Computed values

r2SCAN meta-GGA predicts that Y2Zn3Ge (Fmmm) has an abs. cross section per particle volume (small sphere in water, 400–700 nm) of 18 μm²/μm³ and an abs. cross section per particle volume (small sphere in water, 700–1350 nm) of 6.9 μm²/μm³.

r²SCAN+rVV10 gives tetragonal Ga4BiSb2Te (I-42m, no. 121) an ε′(633 nm) of 13 and an imaginary permittivity ε″ at 633 nm of 5.7.

r²SCAN+rVV10 gives tetragonal CsDyTe4 (P4/nbm, no. 125) a volume of 36.6 Å³ per atom.

r2SCAN meta-GGA gives tetragonal VRu2Be (P4/mmm, no. 123) an ε′(633 nm) of 15 and an imaginary permittivity ε″ at 633 nm of 36.

r2SCAN meta-GGA predicts that tetragonal CaMnCuAs2 (I-4m2, no. 119) has a V_zz at the As nucleus of -6.19 ×10²¹ V/m², a (V_xx − V_yy)/V_zz at the As site of 0.64, an unsigned quadrupole coupling constant (QCC) of As of 46.5 MHz and a max. NQR freq. (As) of 24.8 MHz.

r2SCAN meta-GGA gives TiTaAu4 (P4/mmm) a magnetic moment of 0.18 μB/atom.

r2SCAN meta-GGA predicts that trigonal RbMnPuO6 (P312, no. 149) has a conduction-band effective mass of 7.50 m₀.

r2SCAN meta-GGA gives trigonal Sc3AuZn2 (P-3m1, no. 164) an unscreened Drude plasma energy of 4.28 eV, a minimum Drude plasma frequency over polarization directions of 3.78 eV, an energy of the lowest-lying plasmon of 13.42 eV, a plasmonic quality factor −ε_1/ε_2 at 633 nm of 0.00, a solar absorptance of an opaque sample of 47 % and a light transmittance τ_v of a 10 nm layer of 35 %.